DFT results

We ran r2SCAN+U on PtCr₂O₆ (space group Pnnm, orthorhombic) and found that its avg. on-site spring constant k of Pt is 723 N/m, its avg. on-site spring constant k of Cr is 332 N/m and its avg. on-site spring constant k of O is 238 N/m.
When MnIn2O4 (space group Fd-3m) is calculated with r2SCAN+U, the avg. on-site spring constant k of Mn is 134 N/m, the avg. on-site spring constant k of In is 279 N/m and the avg. on-site spring constant k of O is 175 N/m.